{"formula": "MnNiS2O8", "sg": "P-3m1", "xc": "MACE-MPA-0 (machine-learned potential)", "remark": "without LO-TO splitting", "top zone-centre optical mode [cm^-1]": 1167}
{"formula": "HfTe2", "sg": "P63mc", "xc": "rev-vdW-DF2", "mean density of states in a window of roughly ±0.2 eV centred on EF [states/eV per atom]": 0.297}
{"formula": "MgCdSe2", "sg": "P4/mmm", "xc": "HSE06", "calculated bandgap energy [eV]": 0.38}
{"formula": "KHSO3", "sg": "P-1", "case": "on the lattice of KHSeO3", "xc": "HSE06", "calculated bandgap energy [eV]": 6.41}